DFT results

- LaSrSbTe (space group R3m, no. 160): r²SCAN (remark: signs depend on the cell's orientation) second-order nonlinear coefficient d<sub>22</sub> 23.2 pm/V, second-order nonlinear coefficient d<sub>33</sub> 12.8 pm/V, second-order nonlinear coefficient d<sub>31</sub> -7.90 pm/V
- Sb2TeS2 (space group R-3m), electrons: HSE06+SOC maximum S²σ/τ at 600 K for abs(S) ≥ 100 μV/K 33 ×10¹⁰ W/(m K² s)